DFT results

MgZrRhAl (F-43m); DFT (r2SCAN); 1D u_rms(Mg) at 0 K 0.055 Å; 1D u_rms(Zr) at 0 K 0.035 Å; 1D u_rms(Rh) at 0 K 0.037 Å; 1D u_rms(Al) at 0 K 0.051 Å